rev-vdW-DF2//r2SCAN+rVV10 gives the reaction WCl5 → WCl4* + Cl* on amorphous SiO2 with 4.1 OH per nm² (1.45 nm² cell) (remark: r2SCAN+rVV10 missed its lab check on barriers; one patch of a glass that a learned potential made; the slab has a lower form) an activation barrier relative to the adsorbed state of 2.92 eV and a saddle-point energy relative to the isolated reactants of 1.94 eV.
r2SCAN on r2SCAN+rVV10 geometries gives a C atom (bonded to 3 H and C; one of 2 alike) of intact adsorbed AlMe2(OiPr) on clean Ir(111) surface (at a coverage of 0.98/nm²) (remark: partly dissociated, with a bond stretched by over 18%) a Bader charge on C in the ground state of -0.01 e, an atoms-in-molecules (AIM) charge on C with the core vacancy present and its charge counted of -1.10 e, a gain in QTAIM electron population of the adsorbate due to the core hole (exaggerates the charge transfer) of 0.40 and a range of initial-state C 1s core-level shifts among like atoms (max − min) of 0.08 eV.
PBEsol on HSE06 geometries predicts that the $\mathrm{C_{Si}}$–$\mathrm{Vac_{Si}}$ center in zinc blende SiGe (an ordered alloy, charge +1, spin 1/2, about Cs symmetry, nucleus: Si with 4 Ge at 2.39 to 2.47 Å, 2.47 Å from the atom with the most spin, mean of 2 alike) (remark: sensitive to the k-mesh) has a spin density integrated over the atom's Voronoi cell of 0.030 electrons.
scalar-relativistic r2SCAN gives an isolated neutral Sb–Pb atom pair (energy: CM frame, scattering: classical, potential: repulsive part, state: lowest found) (remark: not checked against measurements) a σ$_m$ at 100 eV of 5.98 Å², a σ$_m$ at 300 eV of 3.97 Å², a σ$_m$ at 1000 eV of 2.32 Å² and a σ$_m$ at 3000 eV of 1.30 Å².